{"formula": "amorphous SiO2 with 4.1 OH/nm²", "case": "band of the O-H stretch of OH bonded to Si (2 modes per cell) at the reacting site before the step O-H* + HfCl4 → O-HfCl3* + HCl, 1.5 nm² cell", "xc": "r2SCAN+rVV10", "remark": "one small patch, and a learned potential made the glass", "bond length averaged over the stretching bonds [Å]": 0.960, "axial component of the bond's Cartesian interatomic force constant [eV/Å²]": 50.7}
{"formula": "clean Si(001)-2×1", "case": "band of the Si-H stretch of SiH3 bonded to C (the higher in wavenumber of 2 such; one mode per cell) at the reacting site after the step SiH4(g) → SiH3* + H* (at the two atoms of one dimer (bare Si and bare C)), 2.4 nm² cell", "xc": "rev-vdW-DF2", "remark": "the product may have lower forms", "bond length averaged over the stretching bonds [Å]": 1.496}